First-principles data

crystal & space group & case & method & valence band maximum below the vacuum level [eV] \\
\hline
monoclinic Pt$_2$CuS$_4$ & P2/m & (001) surface, terminated by half a layer of Pt, with Cu beneath, from the bulk band edges & HSE06 & 5.34 \\